DFT (PBEsol) predicts that In2PAs (space group Pmc21) has a volume of 26.7 Å³ per atom.
optB86b-vdW gives Ge5 Nb2 Si1 Ti1 (space group C2) a density of states within about 0.4 eV of the Fermi level of 0.324 states/eV per atom.
DFT (PBEsol) gives N3 Sc1 Y2 (010) (space group Immm) (4.8 Å thick film) an electron affinity of 2.53 eV.
r2SCAN meta-GGA predicts that Mn1 V4 W3 (space group P4/mmm) has a lattice constant a of 3.018 Å and a lattice constant c of 12.11 Å.
r2SCAN meta-GGA gives I substituting for Te in AuSbTe2 (space group Cmmm) (1 in 16) a density of states within about 0.4 eV of the Fermi level of 0.438 states/eV per atom.
DFT-LDA gives Ca2 Cu2 Si1 (space group C2/c) a density of states within about 0.2 eV of the Fermi level of 0.354 states/eV per atom.
SevenNet-0 (machine-learned potential) gives a neutral ruthenium-on-nickel antisite (Ru_Ni) in Ba1 Ge2 Ni1 Ru1 (space group I-4m2) (supercell size: 25 atoms, reference: pure elements) (remark: doubtful: it relaxed to a cell whose proportions differ from the given one's by over 8%) a defect formation energy of 0.08 eV.
DFT (PBEsol) predicts that phosphorus-site selenium (Se_P) (next to 2 Al and 2 B) in Al1 As1 B2 P2 (space group C2) (1 in every 12 substituted) (remark: doubtful) has a substitution energy of 0.52 eV.
HISS gives a neutral Mn vacancy in Mg3MnO4 (space group Cmmm) (32-atom cell) a calculated gap between filled and empty levels of 2.231 eV, a net spin moment of the cell of 5 μB and a largest spin moment on one atom of 4.429 μB.
DFT (PBEsol) gives As1 In3 P2 (space group Pmn21) an energy of formation of -0.20 eV per atom.
HSE06 hybrid DFT predicts that the (001) surface of Ti3VC3 (space group Cmcm) (10.8 Å film) (remark: doubtful: it includes the strain energy of another functional's geometry) has a surface energy of 1.84 J/m².
r2SCAN meta-GGA gives a neutral U-on-Zn antisite in UNi4Zn (space group F-43m) (24-atom cell) a density of states within about 0.4 eV of the Fermi level of 0.971 states/eV per atom, a spin polarisation near the Fermi level of 19.24 %, a net spin moment of the cell of 9.96 μB and a largest spin moment on one atom of 1.552 μB.
r2SCAN meta-GGA gives a neutral molybdenum-on-germanium antisite (Mo_Ge) (next to 2 Ge and 8 Nb) in Ge3 Mo1 Nb4 (space group C2/c) (supercell size: 32 atoms, reference: pure elements) a defect formation energy of 1.94 eV.
optPBE-vdW predicts that silicon-site bismuth (Bi_Si) (site 9 of 10) in Ge1 Si10 Sn3 (space group Cm) (1 in every 50 substituted) (remark: doubtful: it includes the strain energy of another functional's geometry) has a substitution energy of 1.46 eV.
r2SCAN meta-GGA predicts that oxygen-site fluorine (F_O) in Mg1 O1 Sr3 (space group Pm-3m) (1 in every 8 substituted) has a lattice constant a of 5.331 Å, a mean distance from the doped site to its 6 nearest neighbours of 2.803 Å and a change in volume per atom of 1.456 %.
r2SCAN meta-GGA predicts that Ag3 Au1 La3 (100) (space group Imm2) (9.3 Å thick film) has a density of states within about 0.2 eV of the Fermi level of 0.786 states/eV per atom.
DFT-LDA predicts that Co2 Ge2 Zr1 (100) (space group I4/mmm) (7.5 Å thick film) has a density of states within about 0.2 eV of the Fermi level of 1.155 states/eV per atom.
DFT (PBEsol) gives a neutral In interstitial in MgAu6In (space group P-6m2) (24-atom cell, from the pure elements) (remark: doubtful) a defect formation energy of 2.27 eV.
r2SCAN meta-GGA predicts that the neutral hydrogen interstitial (H_i) in Ga2 In1 P3 (space group P3m1) (periodic cell with 36 atoms) (remark: doubtful) has a calculated widest gap near the Fermi level of 0.840 eV.
DFT (PBEsol) gives La2 Mg1 Y1 (space group C2/m) (remark: doubtful: it relaxed to a cell whose proportions differ from the given one's by over 8%; without LO-TO splitting) a top optical phonon of 202 cm⁻¹.
r2SCAN meta-GGA gives As1 Ca1 Ge1 Ru2 (100) (space group I4mm) (8.4 Å thick film) a work function of 4.20 eV.
DFT (PBEsol) gives Ge1 Pd1 Pt1 (space group P4/nmm) an elastic constant C33 of 329.6 GPa, an elastic constant C44 of 8.39 GPa and a Poisson's ratio (Hill average) of 0.421.
HSE06 hybrid DFT gives P2 Sr1 Zn2 (space group I4/mmm) an energy of formation of -0.71 eV per atom.
SOGGA gives Ag1 Rh2 Sr6 (space group P-31m) a density of states within about 0.4 eV of the Fermi level of 0.585 states/eV per atom.